Calculated properties

Task: estimate the r2SCAN result for Ni5Ga2Al (space group I4/mmm).
Answer: (ρλ)_max (worst transport axis) 12.6 ×10⁻¹⁶ Ω m²

Q: What does r2SCAN+rVV10 shifted to the HSE06 gap give for monoclinic C₅H₈ClN₃ (space group C2/m, monoclinic)?
A: The n∞ is 1.80, the electronic dielectric constant is 3.25, the optical constant n at 589 nm is 1.86, the double refraction at long wavelengths is 0.415, the optical birefringence at 589 nm is 0.497 and the constringence is 17.

Q: What does r2SCAN give for Fe2Si (space group P-3m1)?
A: The principal EFG component Vzz at the Si site is 0.79 ×10²¹ V/m² and the EFG asymmetry parameter η at the Si site is 0.00.

Task: estimate the r2SCAN result for orthorhombic Co₅NiIr₆ (space group Immm, orthorhombic).
Answer: mean Co Bader volume 9.5 Å³, mean Ni Bader volume 9.7 Å³ and mean Ir Bader volume 15.8 Å³

Q: What does r2SCAN+rVV10 shifted to the HSE06 gap give for triclinic Tl₄GeSiSe₆ (space group P1, triclinic)?
A: The refractive index at 589 nm for light polarized at 34° to b is 3.14, the principal refractive index at 589 nm (50° from a) is 3.29 and the refractive index at 28° from [001] at a wavelength of 589 nm is 3.77.

Task: estimate the r2SCAN+rVV10 result for monoclinic CaY₃Bi₄ (space group P2/c, monoclinic).
Answer: minimum Y–Bi interatomic distance 3.12 Å and minimum Ca–Bi interatomic distance 3.19 Å

Q: What does r2SCAN give for orthorhombic Cu₂PdGe (space group Fmmm, orthorhombic)?
A: The avg. Bader charge (Cu) is 0.13 e, the avg. Bader charge (Pd) is -0.40 e and the avg. Bader charge (Ge) is 0.15 e.

Task: estimate the r2SCAN result for hexagonal Ti₅Pt₃O (space group P6₃/mcm, hexagonal).
Answer: Ti 3d contribution to N(EF) in states per eV per Ti atom 1.17, Pt 5d contribution to N(EF) in states per eV per Pt atom 0.28 and O 2p contribution to N(EF) in states per eV per O atom 0.057